r2SCAN+U gives CrO$_3$Sr in P4/mbm, tetragonal an in-plane (ab) electron effective mass of 14 m_0 and an effective mass of electrons along the crystallographic c axis of 11 m_0. r2SCAN gives I$_3$O$_9$Tb in P2$_1$/c, monoclinic an electron effective mass m$_e$* at 5° from a of 1.3 m_0, an effective mass of electrons along the crystallographic b axis of 2.7 m_0 and a m$_e$* (5° from c*) of 6.6 m_0. r2SCAN+U+rVV10 gives Cl$_6$RuV in P31m, trigonal an in-plane (ab) electron effective mass of 3.1 m_0 and an effective mass of electrons along the crystallographic c axis of 11 m_0. r2SCAN+U predicts that huntite-type ErFe₃B₄O₁₂ in No. 155 has an in-plane (ab) electron effective mass of 29 m_0 and an effective mass of electrons along the crystallographic c axis of 24 m_0. r2SCAN predicts that CdNa$_6$Si$_2$ in C2/m, monoclinic has a m$_e$* (20° from c*) of 0.25 m_0, an effective mass of electrons along the crystallographic b axis of 0.40 m_0 and an electron effective mass m$_e$* at 20° from a of 0.51 m_0. r2SCAN gives GeO$_2$ in C2, monoclinic an electron effective mass m$_e$* at 11° to [10$\bar{1}$] of 0.46 m_0 and an effective mass of electrons in the plane perpendicular to that direction of 0.51 m_0. r2SCAN gives CaCu$_2$O$_4$ in I4$_1$/amd, tetragonal an in-plane (ab) electron effective mass of 0.84 m_0. r2SCAN+rVV10 gives BKS$_3$Tl$_2$ in P2$_1$/m, monoclinic an effective mass of electrons along the crystallographic b axis of 0.23 m_0, a m$_e$* (15° from c*) of 1.1 m_0 and an electron effective mass m$_e$* at 15° from a of 2.5 m_0. r2SCAN+rVV10 gives C$_{16}$H$_{13}$ClO$_3$ in P$\bar{1}$, triclinic an electron effective mass m$_e$* at 3° from a of 5.2 m_0, a m$_e$* at 10° from c of 17 m_0 and an electron effective mass at 10° from the normal to the ac plane of 45 m_0. r2SCAN gives FeSSe in P2/m, monoclinic an electron effective mass m$_e$* at 5° to [101] of 1.5 m_0, an effective mass of electrons along the crystallographic b axis of 2.7 m_0 and an electron effective mass m$_e$* at 16° to [10$\bar{1}$] of 5.5 m_0. r2SCAN+rVV10 gives C10H14AgNO6S in P21 an effective mass of electrons along the crystallographic b axis of 8.9 m_0 and an effective electron mass m*$_e$ (∥ [101]) of 11 m_0. r2SCAN+U predicts that F$_6$K$_2$NiRh in I4/mmm, tetragonal has an in-plane (ab) electron effective mass of 0.91 m_0. r2SCAN+rVV10 predicts that AgBaS$_3$Sm in Cmcm, orthorhombic has a m$_e$*[100] of 0.43 m_0, an effective mass of electrons along the crystallographic b axis of 0.96 m_0 and an effective mass of electrons along the crystallographic c axis of 1.1 m_0. r2SCAN gives CsTl in Fddd, orthorhombic a m$_e$*[100] of 0.38 m_0, an effective mass of electrons along the crystallographic b axis of 0.51 m_0 and an effective mass of electrons along the crystallographic c axis of 0.89 m_0. r2SCAN+rVV10 predicts that AgNbS$_3$ in P$\bar{1}$, triclinic has an electron effective mass m$_e$* at 8° from a of 0.19 m_0, an effective electron mass m*$_e$ (∥ [011]) of 0.59 m_0 and an electron effective mass m$_e$* at 14° to [01$\bar{1}$] of 2.2 m_0. r2SCAN+rVV10 gives Cl$_3$HgRb in C2/m, monoclinic an electron effective mass m$_e$* at 11° to [10$\bar{1}$] of 0.45 m_0, an effective mass of electrons along the crystallographic b axis of 0.62 m_0 and a m$_e$* (30° from c*) of 0.73 m_0. r2SCAN+U gives F$_{12}$Mo$_3$Rb$_2$Tl in C2/m, monoclinic an effective mass of electrons along the crystallographic b axis of 1.0 m_0 and a m$_e$*[100] of 1.1 m_0. r2SCAN predicts that Al$_4$Ga$_2$O$_9$ in P$\bar{3}$c1, trigonal has an in-plane (ab) electron effective mass of 0.38 m_0 and an effective mass of electrons along the crystallographic c axis of 0.40 m_0. r2SCAN+rVV10 predicts that C$_{12}$H$_{26}$Br$_2$CaN$_6$O$_8$ in P$\bar{1}$, triclinic has an electron effective mass m$_e$* at 11° to [101] of 1.9 m_0, an electron effective mass m$_e$* at 30° from a of 3.2 m_0 and an electron effective mass at 13° from the normal to the ac plane of 14 m_0. r2SCAN+rVV10 gives O$_{13}$Re$_2$Sb$_4$ in P$\bar{1}$, triclinic an electron effective mass m$_e$* at 21° to [10$\bar{1}$] of 2.6 m_0, an electron effective mass m$_e$* at 7° to [101] of 4.0 m_0 and an electron effective mass at 3° from the normal to the ac plane of 26 m_0. r2SCAN gives Hg(OH)F in P212121 an effective mass of electrons along the crystallographic c axis of 0.43 m_0, a m$_e$*[100] of 0.61 m_0 and an effective mass of electrons along the crystallographic b axis of 0.78 m_0. r2SCAN+rVV10 gives Cd$_2$STe in P3m1, trigonal an in-plane (ab) electron effective mass of 0.14 m_0 and an effective mass of electrons along the crystallographic c axis of 0.13 m_0. r2SCAN+rVV10 gives LaS$_6$Sb$_3$ in P2$_1$/m, monoclinic an effective mass of electrons along the crystallographic b axis of 0.25 m_0, a m$_e$* (5° from c*) of 0.67 m_0 and an electron effective mass m$_e$* at 5° from a of 3.9 m_0. r2SCAN predicts that FrLi3S2 in C2/m has an electron effective mass m$_e$* at 20° to [10$\bar{1}$] of 0.32 m_0, an effective mass of electrons along the crystallographic b axis of 0.37 m_0 and an electron effective mass m$_e$* at 17° to [101] of 0.38 m_0. r2SCAN gives Pb2GdTaO6 in C2/m a conduction-band effective mass along the bc-plane normal of 0.25 m_0, an effective mass of electrons along the crystallographic b axis of 0.41 m_0 and an effective mass of electrons along the crystallographic c axis of 0.57 m_0. r2SCAN+rVV10 predicts that Ba$_2$BiMnS$_5$ in Cmc2$_1$, orthorhombic has an effective mass of electrons along the crystallographic c axis of 1.2 m_0, a m$_e$*[100] of 1.2 m_0 and an effective mass of electrons along the crystallographic b axis of 6.4 m_0. r2SCAN+rVV10 predicts that PaRb$_2$Sc$_2$Te$_6$ in C2/m, monoclinic has an electron effective mass m$_e$* at 4° from a of 0.96 m_0, an effective mass of electrons along the crystallographic b axis of 1.4 m_0 and a m$_e$* (4° from c*) of 2.4 m_0. r2SCAN+rVV10 gives Cl$_4$Cs$_2$Se in I4/mmm, tetragonal an in-plane (ab) electron effective mass of 0.69 m_0. r2SCAN+rVV10 predicts that Ba$_2$Bi$_3$Ca$_2$ in C2/m, monoclinic has a m$_e$* at 11° from the (100) plane normal of 0.42 m_0, an effective mass of electrons along the crystallographic b axis of 0.64 m_0 and a m$_e$* at 11° from c of 4.7 m_0. r2SCAN+U gives F$_7$InNa$_2$Ni in Pnma, orthorhombic a m$_e$*[100] of 0.59 m_0, an effective mass of electrons along the crystallographic b axis of 0.60 m_0 and an effective mass of electrons along the crystallographic c axis of 0.61 m_0. r2SCAN predicts that AgFPbSe in P4/nmm, tetragonal has an in-plane (ab) electron effective mass of 0.58 m_0 and an effective mass of electrons along the crystallographic c axis of 1.8 m_0. r2SCAN+rVV10 gives I$_5$Rb$_4$Tl in Immm, orthorhombic an effective mass of electrons along the crystallographic b axis of 0.19 m_0 and a m$_e$*[100] of 2.6 m_0.